With transition-state theory on ωB97M-V//r2SCAN+rVV10, we obtain for the reaction O-[C5H13O2Si]* + HfCp2Me2 → O-Hf(C5H5)2Me* + [C5H13O2Si]Me (HfCp2Me2 = bis(cyclopentadienyl)dimethylhafnium) at a full inhibitor layer of trimethoxy(propyl)silane (bound by Si(nPr)(OMe)3 + H* → SiC5H13O2* + CH4O; 2.8 per nm²), less one molecule per cell, on amorphous SiO2 with 4.1×10¹⁴ OH/cm² (in-plane cell area 1.45 nm², pressure of the gas 10 Pa) (remark: not checked against measurements; a higher saddle may lie on the way; from a constrained structure, not a true saddle; one patch of a glass that a learned potential made; the slab has a lower form; with estimated vibrations) a lg(r_net / s⁻¹) per site, competing pathways excluded, T = 150 °C of -20.3, a lg(r_net / s⁻¹) per site, competing pathways excluded, T = 250 °C of -17.0 and a lg(r_net / s⁻¹) per site, competing pathways excluded, T = 350 °C of -14.8.